DFT results

Rh₄NiZn, (100)-oriented film, approximately 13 Å thick, indexed in the ordered unit cell, with Fe on the outermost Ni sites
functional: r²SCAN
net spin moment: 0.63 Bohr magnetons per atom

As2Se3 in C2/m, sheet, 1 layer
functional: PET-OMat-S+D3(BJ) (machine-learned potential)
ΔH_f: -0.02 eV/atom